Computed values

Formula & Space group & Functional & Remark & Result \\
\hline
KRhSe2 & R-3m & hybrid DFT (HSE06) & doubtful & hole effective mass (harmonic mean over directions) 1.440 m_0 \\
Mg4ZnSe5 & R-3m & DFT-PBEsol & - & hole effective mass (harmonic mean over directions) 0.575 m_0 \\
Sn3Br2I4 & P-3m1 & GLLB-SC & - & hole effective mass (harmonic mean over directions) 3.216 m_0 \\
Hf2TeSH2Br2 & Pm & MGGAC & - & hole effective mass (harmonic mean over directions) 0.773 m_0; optical transition energy (median) 5.840 eV \\